Simulation summary

bilayer ZnBr2 in the CdI2 structure, parallel, AbC AbC stacked, sites lettered from the bottom, anions in capitals
functional: r2SCAN+rVV10
remark: rough, as the fitted sliding curve is poor
interlayer shear mode of rigid layers: 13.4 cm⁻¹

bilayer of BiTeCl (Te-Bi-Cl from the bottom) on BiTeCl (Cl-Bi-Te from the bottom) in AcB CbA stacking, sites lettered from the bottom, anions in capitals
functional: optB86b-vdW
remark: not checked against measurements
interlayer shear mode of rigid layers: 12.1 cm⁻¹
wavenumber of the rigid-layer breathing mode: 24.6 cm⁻¹

a bilayer of α-In2Se3-type Ga2Te3 (fourfold side down) on α-In2Se3-type Ga2Te3 (fourfold side up) in AcBbA BaAcB stacking, sites lettered from the bottom, anions in capitals
functional: optB86b-vdW
remark: not checked against measurements; rough, as the gap is nearly or fully closed; a layer's own planes slip at some shifts, so it may keep its form only by symmetry
interlayer shear mode of rigid layers: 10.6 cm⁻¹
wavenumber of the rigid-layer breathing mode: 19.4 cm⁻¹